Calculated properties

gaseous SiCl2(NMe2)2, name: dichlorobis(dimethylamino)silane by r²SCAN-D4//ωB97X-D3(BJ) (remark: not checked against measurements; the ion is at best metastable; a dipole-bound anion wouldn't show in this basis) -> adiabatic electron affinity -0.03 eV
gaseous MoF, name: molybdenum monofluoride by r²SCAN-D4//ωB97X-D3(BJ) (remark: not checked against measurements; a ground state's spin is unsure) -> adiabatic electron affinity 0.61 eV, anion vertical detachment energy 0.64 eV